Computed values

formula; space group; theory; cell volume per atom [Å³/atom]
Ti6MoW3Al2; I4mm, #107; PET-OMat-S (machine-learned potential); 16